First-principles data

With LAK with a full core hole on r2SCAN geometries, we obtain for an O atom (neighbours Zn at 1.99 Å (which has 4 O), In at 2.09 Å (6 O), In at 2.11 Å (5 O), In at 2.43 Å (6 O)) in amorphous In-Zn oxide (In:Zn = 1:2) (defect-free, quenched sample 7, 1 eV broadening, energy scale calibrated to ZnO's measured peak) (remark: such values missed their lab check; a learned potential made the glass) an onset energy of the oxygen K-edge NEXAFS spectrum at the 0.25 Mb level of 531.42 eV, a centre of gravity of the oxygen K-edge X-ray absorption spectrum over 528–548 eV of 538.56 eV, a 1st peak energy in O K-XANES (of 3 peaks) of 534.4 eV, a position of the 2nd of 3 oxygen K-edge absorption peaks of 538.0 eV and a hν at O K-edge XAS peak 3 of 3 of 545.2 eV.
With HSE06, we obtain for F on O's site next to Li on Be's site in wurtzite BeO (space group P63mc) (in its lowest form at each charge) (remark: the pair may not be bound; not checked against measurements) an algebraically smallest eigenvalue of P$_{ij}$, the elastic dipole tensor, in the -2 charge state with E$_{F}$ at the valence-band edge (positive if the crystal expands) of 14.9 eV, a middle principal elastic dipole moment at charge -2, Fermi level at VBM (sign convention: positive expands the crystal) of 18.8 eV and a maximum eigenvalue of the elastic dipole tensor P$_{ij}$ for q = -2 and E$_{F}$ = E$_{VBM}$ (positive = expansive) of 29.8 eV.
With r²SCAN, we obtain for an unsupported 1.14-nm-thick nanosheet with (110) faces, made of WSi$_{2}$ (tungsten silicide) (space group #139) (5 layers of atoms, upper face decorated with ordered hydrogen adatoms (5.6 nm⁻²), J ∥ [1$\bar{1}$$\bar{1}$], T = 300 K) (remark: not checked against measurements) a width-normalised Sharvin conductance G$_{Sh}$/W of 5.76 G₀/nm, a specific ballistic conductance G$_{b}$/A of 0.393 ×10¹⁵ S/m², a per-area ballistic conductance ratio (G/A)/(G/A)_bulk of 2.58, a conductivity ratio σ/σ$_{bulk}$ assuming equal, constant relaxation times of 1.43 and a fraction of the adsorbate-free film's ballistic conductance along the same lattice direction of 0.976.
With RPBE on r2SCAN geometries, we obtain for a substitutional indium impurity at the aluminum site in Ru$_{2}$Al$_{3}$ (space group #139) (most favorable crystallographically distinct site, rich conditions limited only by the pure elements or spontaneous vacancies, no other intermetallics or compounds included) (remark: not checked against measurements) a solution energy of In under Ru-rich conditions, relative to bulk In of 0.62 eV and a solution energy of In under Al-rich conditions, relative to bulk In of 1.74 eV.
Calculations on an O atom (bonded to 2 In, 1 Ga and 1 Zn; 2.65 Å from the defect) at interstitial H (charge -1; as H on metal; nearest metals In at 1.9 Å, In at 2.2 Å, In at 2.7 Å, In at 2.8 Å and Ga at 2.9 Å) in amorphous indium gallium zinc oxide with an atomic ratio of In:Ga:Zn = 3:2:1 with HSE06 on r2SCAN geometries (remark: such values missed their lab check; a learned potential made the glass; usually not the lowest form at this charge; the sign means little, as η is near 1) yield a ¹⁷O quadrupole coupling constant (C_Q) of -1.44 MHz.
With r2SCAN-D4/SMD//B3LYP-D4, we obtain for HF-induced Si–Si bond scission in the silicon model cluster Si(OH)$_{3}$–SiH$_{2}$F in the aqueous phase (extra explicit waters: 3, etchant: 1 M, mechanism: associative, path: alternative to the lowest found) (remark: this method missed its lab check) an overall free-energy barrier ΔG‡ (25 °C, largest climb from the reactants or any earlier minimum) of 73.7 kJ/mol.
Calculations on the gas-phase protolysis NbH3Cp2 + HCl → NbH2Cp2Cl + H2 with PBE0-D3(BJ)//ωB97X-D3(BJ) (remark: the same calculation in ωB97M-V missed its lab check on activation energies) yield an activation enthalpy at 298 K relative to the separated reactants on the singlet surface of 63.7 kJ/mol.
With rev-vdW-DF2, we obtain for the reaction Hf(HBr)(NH2)Br3* → Hf(NH2)Br3* + HBr* on Hf/N-terminated HfN(100) (remark: this method missed its lab check; freeing the products takes more than this barrier; a reactant or product has no intact minimum) a reaction barrier measured from the adsorbed reactant of 0.17 eV.
Calculations on the AbbA CbA-stacked HfSSe/GaSe heterobilayer with HfSSe on top (S-Hf-Se from the bottom) (stacking sequence read from the bottom up, capital letters denote anions, lattice-matched by strain) with LDA (remark: not checked against measurements) yield a valence-band maximum (VBM) vs. vacuum above the slab of -5.970 eV and an energy of the conduction band bottom with the top-side vacuum level set to zero of -5.332 eV.
With ωB97M-V/SMD//B3LYP-D4 with no outer waters, we obtain for the aqueous conversion of [Pd(C2H3O2)2(H2O)2] (square planar, singlet, ligand bound by 2 carboxyl O) to [Pd(C2H3O2)2(H2O)] (square planar, singlet, ligand bound by 3 carboxyl O) (balanced by liquid water; ligand, in any protonation state: acetate) (remark: not checked against measurements) a standard Gibbs free energy change at 25 °C of 14.4 kJ/mol.
With HSE06 on r2SCAN+rVV10 geometries, we obtain for the tetragonal (P42/nmc) phase of Hf$_{0.5}$Zr$_{0.5}$O$_{2}$ doped with Ba on 3.12% of cation sites, with 1.56% of the O sites vacant for charge compensation (epitaxial constraint: polar phase (111), biaxial strain -3%, orientation of lowest energy for this phase, 1 SQS, Zr$_{16}$Hf$_{15}$BaO$_{63}$) (remark: not checked against measurements; the tetragonal cell is distorted, and is tetragonal only on average) a calculated VBM–CBM gap (counting any defect levels) of 5.63 eV.
With rev-vdW-DF2, we obtain for an adlayer of TiCp on Si/Ti-terminated Ti5Si3(0001) (periodic surface cell of 1.44 square nanometres) a work function Φ at 2.1 nm⁻² of 4.15 eV and a work function Φ at 3.5 nm⁻² of 3.71 eV.
With r2SCAN+rVV10, we obtain for the removal of one surface atom as TiF4(g) on initially clean anatase TiO$_{2}$(001) after adsorption of 5.5 HF/nm² (in-plane supercell area: 1.28 nm2) (remark: not checked against measurements; a rebuilt layer, which a real surface needn't reach; an upper bound; the starting surface has a lower form) an E$_{removal}$ (easiest site found, any ligands from the surface) of 3.15 eV.
Calculations on AlF$_{2}$* → AlF* + F* over the clean Al-terminated D023-ZrAl$_{3}$(110) surface with optB88-vdW//rev-vdW-DF2 (remark: the same calculation in rev-vdW-DF2 missed its lab check) yield a reaction barrier measured from the adsorbed reactant of 0.58 eV.
Calculations on the complex formed by a substitutional calcium impurity at the aluminum site and a substitutional sulfur impurity at the nitrogen site in 2H-aluminium nitride (charge 0, atom: Ca with 4 N at 2.17 to 2.52 Å and 1 S at 2.47 Å, part of the defect) with r2SCAN ΔSCF (remark: such values missed their lab check, which had only other elements) yield a Ca 2p BE shift referenced to the calcium-on-aluminum defect with charge -1 of 0.24 eV, an initial-state contribution to the Ca 2p core-level shift relative to substitutional Ca on the Al site in charge state -1 of 0.33 eV and a final-state contribution to the Ca 2p core-level shift relative to Ca on the Al site in charge state -1 of -0.09 eV.
Calculations on CH$_{3}$CHNCH$_{3}$(ads) → CH$_{3}$CNCH$_{3}$(ads) + H(ads) on Al/Cu-terminated θ-CuAl$_{2}$(101) with harmonic transition-state theory on optB88-vdW//rev-vdW-DF2 (remark: the same calculation in rev-vdW-DF2 missed its lab check on barriers) yield a base-10 logarithm of the forward reaction rate constant in s⁻¹ at 200 °C of 5.3, a base-10 logarithm of the forward reaction rate constant in s⁻¹ at 300 °C of 6.8, a base-10 logarithm of the forward reaction rate constant in s⁻¹ at 400 °C of 7.9, a base-10 logarithm of the per-site reverse rate constant in s⁻¹ at 300 °C and unit coverages of 6.7 and a log10 of the reactive sticking probability at 300 °C of -0.1.
With r2SCAN+rVV10, we obtain for orthorhombic antipolar HfO$_{2}$ (space group No. 61, Pbca) containing gadolinium on 6.25% of its cation sites and charge-balancing oxygen vacancies on 1.56% of its O sites (epitaxial constraint: polar phase (001), biaxial strain -2%, orientation of lowest energy for this phase, 1 SQS, Hf$_{30}$Gd$_{2}$O$_{63}$) (remark: not checked against measurements) a ΔE relative to the polar Pca2_1 film of -42.9 meV per formula unit.
With PBEsol ΔSCF on r2SCAN+rVV10 geometries, we obtain for a Ti atom (in C6H18N3Ti; bonded to 3 N, and to 2 O of the surface) of the adsorbed product of the step O-H* + Ti(NMe2)4 → O-Ti(NMe2)3* + HNMe2 on hydroxylated monoclinic ZrO$_{2}$($\bar{1}$11) surface (4.5 bridging OH/nm²) (adsorption density 0.75 nm⁻²) (remark: not checked against measurements; the product may have lower forms; less sure for a transition metal in a compound) a core-level Ti 2p3/2 binding-energy shift (relative to Ti bonded to 4 N in gaseous Ti(NMe2)4) of 0.25 eV.
Calculations on EtSH adsorbed on bare α-Al2O3(1-102) (adsorbed as the whole molecule, 0.82 per square nanometre) with r2SCAN+rVV10 (remark: not checked against measurements; at best metastable, as a reacted form is lower in r2SCAN+rVV10) yield an adsorption energy, negative when adsorption is favourable of -1.31 eV.
With r²SCAN, we obtain for S substituting for Al at the coincidence interface of RuAl(110) with O-terminated α-quartz SiO2(0001) (one solute atom per 1.26 nm², matched at 10:6 surface cells, rotated by 0°, SiO2 strained by 1.1% and -1%) (remark: this method missed its lab check; an idealized interface, with no sites tried inside the SiO2; the partner has distorted; may not be fully relaxed; the host has moments that may be an artifact; the interface was relaxed in a higher electronic state; the conductor would break within itself first; the fracture surfaces are metastable; the bare oxygen-rich face may have a lower form) a Rice-Wang strengthening energy per solute atom (positive = strengthening, negative = embrittling), solute remaining on the RuAl surface of -0.99 eV and a change in Griffith work of interfacial separation due to the solute, per unit area, solute on the RuAl free surface after cleavage of -0.13 J m-2.
Calculations on the tetragonal P42/nmc phase of Hf$_{0.5}$Zr$_{0.5}$O$_{2}$ with Mg on 3.12% of the cation sublattice, 1.56% of O sites vacant for charge compensation and a further 1.56% vacant without compensation (zero pressure, one Zr$_{16}$Hf$_{15}$MgO$_{62}$ SQS) with HSE06 on r2SCAN+rVV10 geometries (remark: the same calculation in r2SCAN+rVV10 missed its lab check) yield a ΔE relative to the polar Pca2_1 phase of 33.9 meV per formula unit.
With r²SCAN, we obtain for V_Ga in the near-interface region of an amorphous SiO$_{2}$/amorphous InGaZnO$_{4}$ heterostructure (2.6 Å deep in a-InGaZnO$_{4}$, measured from interface 1) (remark: one site in one model; a metastable level in HSE06; the glass itself may hold the carrier; includes a wider rearrangement of the stack; the same calculation in HSE06 missed its lab check) a +1/0 trap level above the valence band edge of amorphous InGaZnO$_{4}$ of 0.38 eV, a 0/-1 trap level above the valence band edge of amorphous InGaZnO$_{4}$ of 0.14 eV, a -1/-2 trap level above the valence band edge of amorphous InGaZnO$_{4}$ of 0.76 eV and a -2/-3 trap level above the valence band edge of amorphous InGaZnO$_{4}$ of 0.67 eV.
Calculations on the step from cyclo[CCCH$_{2}$CH$_{2}$CCH(O)CH$_{2}$CH$_{2}$]* and O* (initial state) to cyclo[CCCH$_{2}$CH$_{2}$CH(O)CCH$_{2}$CH]* and OH* (final state) on the Ir(100) facet with harmonic transition-state theory on RPBE//rev-vdW-DF2 yield a base-10 logarithm of the per-site forward rate constant in s⁻¹ at 200 °C and unit coverages of -4.6, a base-10 logarithm of the per-site forward rate constant in s⁻¹ at 300 °C and unit coverages of -1.5, a base-10 logarithm of the per-site forward rate constant in s⁻¹ at 400 °C and unit coverages of 0.7 and a base-10 logarithm of the per-site reverse rate constant in s⁻¹ at 300 °C and unit coverages of -3.5.
With harmonic transition-state theory on r2SCAN+rVV10//rev-vdW-DF2, we obtain for the reaction cyclo[C(C)CHCHCHCH]* → CHCHC(C)CHCH* on Si-terminated HfSi(210) (axes b < c < a) (remark: the same calculation in rev-vdW-DF2 missed its lab check on barriers) a base-10 logarithm of the forward reaction rate constant in s⁻¹ at 200 °C of -0.3, a base-10 logarithm of the forward reaction rate constant in s⁻¹ at 300 °C of 2.1, a base-10 logarithm of the forward reaction rate constant in s⁻¹ at 400 °C of 3.8 and a log10 of the reverse rate coefficient in s⁻¹ at 300 °C of 4.8.
Calculations on (Y, Al) co-substituted perovskite CaTiO$_{3}$ (1 Y on Ca sites and 1 Al on Ti sites per 8 formula units) (stress-free P1 structure, one SQS configuration, axes of the pseudocubic cell with a ≤ b ≤ c) with LDA (remark: not checked against measurements; the perovskite cell's tilts and polarity may come from its cation order) yield a mean bridging-anion bond angle between neighbouring octahedra of 152.7 degrees and a largest cell-angle deviation Δθ$_{max}$ from 90° of 1.3 degrees.
Calculations on Na-doped CdTe (F-43m, 9.0×10²⁰ cm⁻³, 6.25% of Cd sites substituted) (regular array of uncharged dopant atoms, r2SCAN+rVV10-optimized cell of the undoped host, spin-orbit effects omitted) with TASK on r2SCAN geometries (remark: the same calculation in HSE06 missed its lab check) yield a calculated doping-induced change in the separation of the host-like conduction and valence band edges of 0.147 eV.
Calculations on C_Si associated with H near the interface between SiO$_{2}$ and Si(001), model 3 (in the silicon, 3.6 Å away from interface 1) with HISS (remark: one site in one model; not checked against measurements) yield a passivation reaction energy ΔE$_{r}$ (products minus reactants, H$_{2}$ molecules as the atom reservoir, E$_{F}$ at mid-gap of Si) of -0.06 eV.
With HSE06 on r2SCAN geometries, we obtain for an O atom (bonded to 3 In; to 3 In and 1 Ga without the defect; 3.46 Å from the defect) at interstitial H (charge +1; as a hydroxyl; nearest metals In at 2.5 Å, In at 2.6 Å, In at 2.7 Å, In at 2.7 Å and Ga at 3.2 Å) in amorphous indium gallium oxide with an atomic In:Ga ratio of 2:1 (remark: such values missed their lab check; a learned potential made the glass) a ¹⁷O quadrupole coupling constant (C_Q) of 3.75 MHz.
Calculations on an O atom (bonded to C, and to Ga of the surface) of intact adsorbed hexafluoroacetylacetone (enol) on bare, unpassivated (10$\bar{1}$0) GaN (adsorption density 1.01 nm⁻²) with PBEsol ΔSCF on r2SCAN+rVV10 geometries (remark: its lab check passed, but had no case like this; at best metastable, as a reacted form is lower) yield a BE(O 1s) relative to E$_{vac}$ of the surface prior to adsorption (single-line experimental calibration) of 537.18 eV.
Calculations on diffusion of the interstitial H along the coincidence interface of Si-terminated NiSi2(111) with N-terminated TiN(111) (matched at 7:12 surface cells, rotated by 10.9°, TiN strained by -2.8% and -2.8%) with RPBE (remark: the same calculation in r2SCAN missed its lab check; an idealized interface) yield an energy barrier to migration along [$\bar{1}$01] of 0.78 eV, an energy barrier to migration along [1$\bar{2}$1] of 0.78 eV, a lowest-direction migration energy relative to bulk of 0.61 eV and a migration barrier in the easiest direction minus the bulk's, plus the segregation energy of -1.01 eV.
With rev-vdW-DF2//r2SCAN+rVV10, we obtain for the reaction TiCl4 → TiCl3* + Cl* (dissociative adsorption) on bare Au(111) (1.16 nm² cell) (remark: r2SCAN+rVV10 missed its lab check on barriers) a transition-state energy relative to the adsorbed state of 0.70 eV, an E$_{TS}$ − E(separated reactants) of 0.23 eV, a reverse reaction barrier of 0.13 eV and an overall activation energy, largest rise from any state to a later one of 0.70 eV.
With rev-vdW-DF2, we obtain for SiH$_{3}$Cl* dissociation to SiH$_{2}$Cl* and H* on the Co/Si-terminated CoSi(100) surface at a preadsorbed Cl coverage of 8.5 nm⁻² (periodic surface cell of 1.17 square nanometres) (remark: this method missed its lab check on clean surfaces' barriers; the surface itself rearranges; the layer rearranges into a higher form than its reference, and a lower one may exist) a reverse activation energy relative to the separately adsorbed products of 0.49 eV.